Computed values

* Bi2MgBa2(110) surface (Cmc21), 4.8 Å slab: r²SCAN CBM depth below vacuum 2.05 eV
* Zn4BeS5(100) surface (I-4m2), 7.4 Å slab: GGA-PBEsol CBM depth below vacuum 3.37 eV